{"compound": "P63/mmc WS2(0001) on R-3c Al2O3(0001)", "method": "r²SCAN+rVV10", "work of separation [J/m²]": 0.463, "shortest distance across [Å]": 2.84, "interface dipole [eV]": -0.603}
{"compound": "Fm-3m Au(111) on F-43m AlP(111)A", "method": "r²SCAN+rVV10", "remark": "this method failed a lab check: work of separation", "work of separation [J/m²]": 1.84}
{"compound": "R-3m RbLuS2(10-14) on P3121 Te(10-10)", "method": "r²SCAN+rVV10", "work of separation [J/m²]": 0.349, "shortest distance across [Å]": 2.84, "interface dipole [eV]": -0.654}
{"compound": "Pm-3m ScF3(110) on P31c Si3N4(10-10)", "method": "r²SCAN+rVV10", "work of separation [J/m²]": 2.68, "shortest distance across [Å]": 1.65, "interface dipole [eV]": 0.591}
{"compound": "cubic NiAl(110)/tetragonal SrAu2O4(110) stack", "method": "r²SCAN+rVV10", "remark": "this method failed a lab check: work of separation", "work of separation [J/m²]": 3.73}
{"compound": "cubic Si(100)/cubic K2Pt(111) stack", "method": "r²SCAN+rVV10", "work of separation [J/m²]": 1.71, "shortest distance across [Å]": 2.27, "interface dipole [eV]": 3.27}
{"compound": "P-3m1 CaO2H2(0001) on P63/mmc MoTe2(0001)", "method": "r²SCAN+rVV10", "work of separation [J/m²]": 0.280, "shortest distance across [Å]": 3.06, "interface dipole [eV]": -0.521}
{"compound": "CuZn(110) on Nb-ended Nb2AlC(0001) (211 MAX structure)", "method": "r²SCAN+rVV10", "work of separation [J/m²]": 4.09, "work of adhesion (at most twice the metal's surface energy) [J/m²]": 3.23, "contact angle [degrees]": 0, "spacing [Å]": 2.25}
{"compound": "Fd-3m LaRh2(100) on I4/mmm Sr2TiO4(001)", "method": "r²SCAN+rVV10", "remark": "this method failed a lab check: work of separation", "work of separation [J/m²]": 1.46}
{"compound": "Imm2 Cu2SnTe3(010) on C2/m CuAl(11-2)", "method": "r²SCAN+rVV10", "work of separation [J/m²]": 1.30, "shortest distance across [Å]": 2.43, "contact potential [eV]": 0.0896}
{"compound": "cubic NbRuSb(110)/monoclinic As2Se3(010) stack", "method": "r²SCAN+rVV10", "work of separation [J/m²]": 1.43, "shortest distance across [Å]": 2.46, "interface dipole [eV]": -0.350}
{"compound": "trigonal Co2AlSi2(11-20)/tetragonal FePd(101) stack, coincidence cell 3", "method": "r²SCAN+rVV10", "work of separation [J/m²]": 3.60, "shortest distance across [Å]": 2.33, "contact potential [eV]": 0.286}
{"compound": "cubic Pd(100)/rhombohedral ScAlCO(01-12) stack", "method": "r²SCAN+rVV10", "remark": "this method failed a lab check: work of separation", "work of separation [J/m²]": 2.15}
{"compound": "Fm-3m Pd(100) on P63cm GdInO3(10-10)", "method": "r²SCAN+rVV10", "remark": "this method failed a lab check: work of separation", "work of separation [J/m²]": 1.62}
{"compound": "cubic Li(111)/hexagonal Ta4AlC3(0001) stack", "method": "r²SCAN+rVV10", "work of separation [J/m²]": 2.34, "shortest distance across [Å]": 2.67, "contact potential [eV]": -1.54}
{"compound": "tetragonal HgI2(001)/orthorhombic Cs2P3(111) stack", "method": "r²SCAN+rVV10", "work of separation [J/m²]": 0.292, "shortest distance across [Å]": 3.70, "interface dipole [eV]": 2.02}